r2SCAN run on IrZrCa (P4/nmm) finished: electric field gradient Vzz at Ir = -1.66 ×10²¹ V/m², EFG asymmetry parameter η at the Ir site = 0.00, Ir quadrupolar coupling constant CQ (absolute value) = 32.7 MHz, highest Ir NQR frequency = 16.4 MHz
r2SCAN run on PtRu4Sc5 (P4/mmm) finished: electric field gradient Vzz at Pt = -14.3 ×10²¹ V/m², EFG asymmetry parameter η at the Pt site = 0.00
r2SCAN run on Cd2HgSrF8 (Pmmm) finished: electric field gradient Vzz at Hg = -3.34 ×10²¹ V/m², EFG asymmetry parameter η at the Hg site = 0.79
r2SCAN run on PtY2Si3 (P6/mmm) finished: electric field gradient Vzz at Pt = 16.8 ×10²¹ V/m², EFG asymmetry parameter η at the Pt site = 0.00, EFG asymmetry parameter η at the Si site = 0.93